TASK gives Zn substituting for Hf near the a-HfO2/a-InGaZnO4 interface (a-HfO2 side, 2.6 Å from interface 2, site with 6 O nearest neighbors) (remark: one site in one model; one charge is only metastable; includes a wider rearrangement of the stack; involves a charge at which the stack's own anions bond to each other; not converged with the cell's size; the same calculation in HSE06 missed its lab check) a transition level above valence band of amorphous InGaZnO4 (+2/+1) of -0.85 eV.
rev-vdW-DF2 gives CH2CHCH2 adsorbed on N/Ti-terminated TiN(100) (remark: this method missed its lab check) a formation energy (against CH4(g) and H2(g)) of 2.48 eV.
r2SCAN+rVV10//rev-vdW-DF2 gives the reaction cyclo[C(CH3)(NCH3)N(CH3)SiH]* → cyclo[C(CH3)(NCH3)N(CH3)Si]* + H* on Ni/Si-terminated NiSi(010) (axes b < a < c) (remark: the same calculation in rev-vdW-DF2 missed its lab check; only an estimate, as no saddle converged) an activation barrier from the adsorbed reactant of 0.12 eV.
r²SCAN gives an O atom (bonded to 1 In and 2 Ga; 2.99 Å from the defect) at an O vacancy holding one H (charge -1; as H on metal; the missing O was bonded to 2 Ga and 2 Zn; nearest metals Ga at 1.6 Å, Zn at 1.7 Å, Zn at 2.0 Å, Ga at 2.5 Å and Zn at 3.4 Å) in amorphous InGaZnO4 cooled from the melt at 3 K/ps (remark: not checked against measurements; a learned potential made the glass; it may ionize in a larger cell; metals trap two of the electrons, and in HSE06 such forms are almost never as stable as charge +1; without the cell's charged background, about 0.2 eV higher per unit of positive charge; with the core hole its sign may differ) an initial-state O 1s binding-energy shift (relative to its element's mean in the defect-free film) of -0.01 eV and an initial-state O 1s binding-energy shift (relative to the same atom without the defect) of 0.24 eV.
r2SCAN on r2SCAN+rVV10 geometries predicts that a Ru atom (bonded to 2 O of the surface) of the adsorbed product of the step O-H* + O-Ru(C5H5)* → (O)2Ru* + CpH (earlier: RuCp2 binds at O-H and loses Cp as CpH) on amorphous SiO2 with 4.1 OH per nm² (coverage 0.69 per nm²) (remark: one small patch, and a learned potential made the glass; the surface is metastable, as it has a lower form; the product may have lower forms) has a Bader charge of Ru (ground state) of 1.13 e and a local spin moment of Ru (ground state) of 3.23 μB.
r²SCAN gives a Zn atom (bonded to 4 O; 3.05 Å from the defect) at interstitial H (charge -1; as a hydroxyl; nearest metals Zn at 2.4 Å, Zn at 2.5 Å, Zn at 2.7 Å, Zn at 2.8 Å and In at 2.8 Å) in amorphous oxide of In and Zn in the atomic ratio 1:5 (remark: not checked against measurements; a learned potential made the glass; it may ionize in a larger cell; metals trap two of the electrons, and in HSE06 such forms are almost never as stable as charge +1; includes a lasting rearrangement of the glass; without the cell's charged background, about 0.2 eV higher per unit of positive charge; with the core hole its sign may differ) an initial-state Zn 1s binding-energy shift (relative to its element's mean in the defect-free film) of -0.11 eV and an initial-state Zn 1s binding-energy shift (relative to the same atom without the defect) of 0.01 eV.
r2SCAN on r2SCAN+rVV10 geometries predicts that a surface O atom (bonded to H and 3 La; donating an H bond to Br; 0.4 Å above the adsorbate-free surface's top heavy atom) beside reacted HBr (split into Br (on La) and H (on O)) on bare hexagonal La2O3(0001) (coverage 0.83 per nm²) (remark: other products may be lower; a little less sure, as it converged slowly) has a Bader charge of O (with the core hole, counting its charge) of -0.88 e.
HSE06 predicts that interstitial Ir in zinc-blende GaAs (space group F-43m) (charge +2, spin 1/2, about Cs symmetry, nucleus: As with 4 Ga at 2.45 to 2.46 Å, 6.16 Å from the atom with the most spin, mean of 2 alike) (remark: the isotropic part lacks core polarization; in a test radical the isotropic part was over 25% off the all-electron value) has a principal ⁷⁵As hyperfine value (smallest in size) of 32.2 MHz, a principal ⁷⁵As hyperfine value (middle in size) of 33.1 MHz and a principal ⁷⁵As hyperfine value (largest in size) of 50.7 MHz.